Computed values

compound, symmetry, case, method, volume [Å³/atom]
SnSiGe2, P3m1, +4.5% uniaxial strain along [1-100], DFT-r2SCAN, 26